HSE06 run on near-interface Si dangling bond with two C and one N back-bonds at nitrided SiO2 on 4H-SiC(11-20), 0.6 Å into the 4H-SiC from interface 2, total charge +1, reaction: Si-H + H on an anion → bare Si + H2 (remark: one path at one site in one model; this method missed its lab check) finished: energy of the transition state relative to the neutral dangling bond alone, H2 in the gas and a hole at the valence edge of 4H-SiC = -1.22 eV, energy of the final state relative to the neutral dangling bond alone, H2 in the gas and a hole at the valence edge of 4H-SiC = -1.58 eV